{"compound": "HfZrTi2S8", "space_group": "P1, No. 1", "method": "r2SCAN meta-GGA", "remark": "doubtful: it includes the strain energy of another functional's geometry", "energy of mixing from HfTiS4 and ZrTiS4 in the Pc structure [meV/atom]": -0.033}